Computed values

| Compound | Space group | Case | Functional | Lowest optical phonon at the zone centre (negative if imaginary) [cm⁻¹] | Mean electronic relative permittivity | Long-wavelength refractive index (mean over directions) |
|---|---|---|---|---|---|---|
| RbO$_2$Cl | Cmcm, #63 | strained +1.8% in shear between [001] and [100] | r2SCAN meta-GGA | 25.49 | 2.454 | 1.567 |